Calculations on Pb2Ge2Se2STe3 [Cm] with optB88-vdW (remark: doubtful: it includes the strain energy of another functional's geometry) yield a Pb2Ge2Se3Te3–Pb2Ge2S3Te3 mixing energy (Cm endmembers as reference) of -4.515 meV atom⁻¹.